Task: estimate the r2SCAN+U result for NaFe2O3 (P21/m).
Answer: effective mass of holes in the b direction 3.9 m_e and hole effective mass along a 6.3 m_e

Q: What does r2SCAN+U give for Ca1 Mn1 O6 Te1 (P312)?
A: The ab-plane hole mass is 15 m_e and the mh* (∥ c) is 8.7 m_e.

Task: estimate the r2SCAN+U result for Ba4FeTi2O10 (Cmce).
Answer: hole effective mass along a 6.2 m_e and mh* (∥ c) 18 m_e

Q: What does r2SCAN+rVV10 give for Ge2 Na3 Pa1 Se6 (C2/m)?
A: The hole effective mass along a is 0.52 m_e, the effective mass of holes in the b direction is 0.62 m_e and the effective mass of holes along c* is 4.7 m_e.

Task: estimate the r2SCAN+rVV10 result for Cs3SmEr2Se6 (C2/m).
Answer: effective mass of holes in the b direction 0.55 m_e, hole effective mass along a 0.55 m_e and effective mass of holes along c* 4.0 m_e

Q: What does r2SCAN+rVV10 give for Ba4 I6 O1 (P6₃mc)?
A: The ab-plane hole mass is 9.5 m_e and the mh* (∥ c) is 6.3 m_e.

Task: estimate the r2SCAN+rVV10 result for Na₂Zn₃(SeO₃)₄·2H₂O (C2/c).
Answer: effective hole mass along a direction 2° from the a axis 3.5 m_e, effective mass of holes in the b direction 4.5 m_e and effective hole mass along a direction tilted 2° from the normal to the a–b plane 24 m_e

Task: estimate the r2SCAN+U+rVV10 result for YCrF6 (C2/m).
Answer: hole mass 19° off [101̄] 9.3 m_e and hole mass 16° off [101] 12 m_e